First-principles data

At the DFT-PBEsol level, Ba₂Ge₂AsP₃ [C2] shows a formation energy of -0.58 eV atom⁻¹. At the DFT-r2SCAN level, the (100) surface of Sr2Pt4Si3 [I-4m2] (8.3 Å film) shows a mean nearest-neighbour distance of 2.553 angstrom, a z_max − z_min of the slab's atomic positions of 6.849 angstrom and a min. internuclear distance of 2.338 angstrom. According to OFR2, titanium on the scandium site (Ti_Sc) (8-fold site) in Sc₃Zn₂Ga [P-3m1] (1/18 substitution) (remark: doubtful: it includes the strain energy of another functional's geometry) has a substitution energy E_sub of 0.58 eV. At the DD-r2SCANH level, bismuth on the titanium site (Bi_Ti) (site 2 of 2) in HfTi₂SiO₈ [Cmm2] (1/4 substitution) (remark: doubtful: a missing or small moment may come from starting with too little spin, or none) shows a calculated largest Eg near the Fermi energy of 1.166 eV, a calculated electronic gap between occupied and empty levels of 0.000 eV, a M_tot per cell of 0.000 μB and a highest spin magnetic moment among all atomic sites of 0.000 μB. At the GFN1-xTB (tight binding) level, ordered MoS₁.₇₅Te₀.₂₅ [P3m1] (remark: doubtful: it relaxed to a cell whose proportions differ from the given one's by over 8%) shows a calculated largest Eg near the Fermi energy of 0.331 eV and a calculated electronic gap between occupied and empty levels of 0.331 eV. According to rev-vdW-DF2, TaNb₂Al (110) [P4/mmm] (film 11.9 angstroms in thickness) has a DOS within ~0.2 eV of EF of 0.952 states/eV per atom. According to DFT-PBEsol, In₄AlAs₂Sb₃ (100) [Imm2] (film 8.9 angstroms in thickness) has a surface energy σ of 0.48 J/m2. According to HSE12s, a (001) thin film of YS (approximately 11 Å thick, with Mn on the outermost Y sites) has a calculated Eg of 0.00 eV. At the DFT-r2SCAN level, a neutral krypton interstitial (Krᵢ) in Sc₆In₂N [Fm-3m] (simulation box of 36 atoms) shows a maximum host-atom displacement of 0.145 angstrom. According to DFT-HSE06, a neutral Te vacancy (site 2 of 6) in a sheet of InGa2Te3 (36-atom cell) (remark: doubtful) has an electron affinity of 3.57 eV. At the DFT-PBEsol level, Al₂CO (110) [I-42d] (film 9.4 angstroms in thickness) shows an ionisation energy of 5.07 eV. At the DFT-HSE06 level, Au₃Sb₂ [R-3m] shows a DOS within ~0.4 eV of EF of 0.384 states/eV per atom.